DFT results

At the Boltzmann transport in two models of scattering (r²SCAN's bands fitted to HSE06's, with spin-orbit coupling) level, Bi2Sn2Ca7 [R-3m] (temperature: 900, bands: hse06, doping: 19) shows a two-signed Seebeck coefficient at 900 K of 33 μV/K.